Simulation summary

Formula & Symmetry & System & Functional & Result & measured \\
\hline
S2 Sn1 & - & 2D sheet, +1.5% biaxial strain in its plane & PET-OMat-S+D3(BJ) (machine-learned potential) & lowest optical phonon at the zone centre (negative if imaginary) 190.0 cm⁻¹ & - \\
Se & P3₁21, #152 & - & revPBE+D3(BJ) & lowest optical phonon at the zone centre (negative if imaginary) 136.2 cm⁻¹ & - \\
hexagonal MoSi₂ & - & +3.6% biaxial strain in the (0001) plane & GGA-PBEsol & lowest optical phonon at the zone centre (negative if imaginary) 185.5 cm⁻¹ & - \\
Hf1 S8 Sn3 & R3̄m, #166 & - & r²SCAN & lowest optical phonon at the zone centre (negative if imaginary) 40.43 cm⁻¹ & - \\
S1 Se1 Zn2 & P4̄m2, #115 & +0.5% biaxial strain in the (001) plane & GGA-PBE & lowest optical phonon at the zone centre (negative if imaginary) 81.09 cm⁻¹ & - \\
Ag1 Al2 Ni1 & R3m, #160 & - & PET-OMat-S (machine-learned potential) & lowest optical phonon at the zone centre (negative if imaginary) 78.22 cm⁻¹ & - \\
rhombohedral KNbO₃ & R3m, #160 & -2.4% uniaxial strain along [11-20] & PET-OMAD-S (machine-learned potential) & lowest optical phonon at the zone centre (negative if imaginary) -33.84 cm⁻¹ & - \\
Cu2 In1 O4 Sc1 & P2/m, #10 & - & GGA-PBEsol & lowest optical phonon at the zone centre (negative if imaginary) 39.65 cm⁻¹; mean electronic relative permittivity 5.727; long-wavelength refractive index (mean over directions) 2.393 & - \\
Hg2 S3 Sn1 & P3̄m1, #164 & on the lattice of Cd2SnS3 & PET-OMat-S (machine-learned potential) & lowest optical phonon at the zone centre (negative if imaginary) -55.27 cm⁻¹ & - \\
Hf1 O8 Ti1 Zr2 & Cmmm, #65 & - & GGA-PBE & lowest optical phonon at the zone centre (negative if imaginary) 50.39 cm⁻¹; mean electronic relative permittivity 5.593; long-wavelength refractive index (mean over directions) 2.365 & - \\
Fe1 Mn1 Ni1 Pt1 & P4mm, #99 & - & GGA-PBEsol & lowest optical phonon at the zone centre (negative if imaginary) 107.0 cm⁻¹ & - \\
Sc1 Ta1 & P4/mmm, #123 & - & GGA-PBE & lowest optical phonon at the zone centre (negative if imaginary) 37.68 cm⁻¹ & - \\
Ge1 Si1 Sn1 & Cm, #8 & -0.8% biaxial strain in the (100) plane & GFN1-xTB (tight binding) & lowest optical phonon at the zone centre (negative if imaginary) 41.46 cm⁻¹ & - \\
Hf1 Nb2 Si3 & Cmmm, #65 & - & PET-OMAD-S (machine-learned potential) & lowest optical phonon at the zone centre (negative if imaginary) -51.59 cm⁻¹ & - \\
ZnGeSi2P4 & I-4 & - & PET-OMat-S (machine-learned potential) & lowest optical phonon at the zone centre (negative if imaginary) 80.63 cm⁻¹ & - \\
Ba1 O6 Sr1 Ti2 & Amm2, #38 & -3% uniaxial strain along [001] & GGA-PBEsol & lowest optical phonon at the zone centre (negative if imaginary) -167.1 cm⁻¹; mean electronic relative permittivity 6.547; long-wavelength refractive index (mean over directions) 2.559 & Ba0.5Sr0.5TiO3 (alloy, Pm-3m): electronic permittivity 5.72 (298 K, square of refractive index, film deposited at 40% OMR, refractive index squared); Ba0.5Sr0.5TiO3 (alloy, perovskite, Pm-3m): refractive index 2.19 (film, at 850 nm, average over 800-900 nm, Swanepoel envelope) \\